DFT results

crystal & case & method & remark & result \\
\hline
Cu2O(100) with a bridging OH density of 5.6 nm⁻², as a model of the native oxide on Cu & reaction butanal → butanal* (bound by its C and its O), simulation cell cross-section 1.43 nm² & r²SCAN+rVV10 & - & dTS(C–O) of the bond formed in the reaction 1.82 Å; dTS(O–Cu) of the bond formed in the reaction 2.09 Å; lower bound for the imaginary normal-mode frequency of the first-order saddle point 172 cm-1; ΔE_ZPE of the transition state with respect to the isolated reactants 0.03 eV \\
m-ZrO2(-111) hydroxylated with 4.5 bridging OH nm⁻² & reaction Ru(chd)(CO)3 → RuC9H8O3* (in which its C bonds to the surface's O; Ru(chd)(CO)3 = tricarbonyl(1,3-cyclohexadiene)ruthenium), simulation cell cross-section 1.33 nm² & r²SCAN+rVV10 & - & dTS(C–O) of the bond formed in the reaction 1.91 Å; lower bound for the imaginary normal-mode frequency of the first-order saddle point 262 cm-1 \\
OH-covered wurtzite ZnO(0001) with 5.6 bridging OH groups per nm² & reaction O-ZnEt* + O3 → O-Zn(CH2CH2-OOOH)* (oxidant's insertion; following O-H* + ZnEt2 → O-ZnEt* + C2H6; the grafted Zn is bonded to one O and one OH of the surface), periodic surface cell, 1.08 nm² & r²SCAN+rVV10 & the polar slab has an unscreened field & transition-state interatomic distance of the C–O bond made in the reaction 3.88 Å; transition-state interatomic distance of the H–O bond made in the reaction 1.27 Å; TS bond length of the C–H bond that is cleaved 1.30 Å; lower bound on the size of the imaginary frequency along the reaction coordinate at the TS 778 cm-1 \\
a-Al2O3 with an OH site density of 7.2 sites/nm² & reaction acetone → acetone* (bound by its C and its O), simulation cell cross-section 1.11 nm² & r²SCAN+rVV10 & one patch of a glass that a learned potential made; the slab has a lower form & dTS(C–O) of the bond formed in the reaction 1.92 Å; dTS(O–Al) of the bond formed in the reaction 1.94 Å; lower bound for the imaginary normal-mode frequency of the first-order saddle point 184 cm-1; ΔE_ZPE of the transition state with respect to the isolated reactants 0.09 eV \\